Calculated properties

SrAu2AgZn2 (P-3m1) was studied in DFT-PBEsol, where its elastic constant C33 equals 71.59 GPa, its elastic constant C44 equals 26.39 GPa, its Poisson's ratio (Voigt–Reuss–Hill average) equals 0.330, its polycrystalline longitudinal sound velocity equals 3.305 km s⁻¹, its transverse acoustic velocity vT in polycrystalline form equals 1.665 km s⁻¹ and its Debye characteristic temperature from elastic data equals 204.6 K.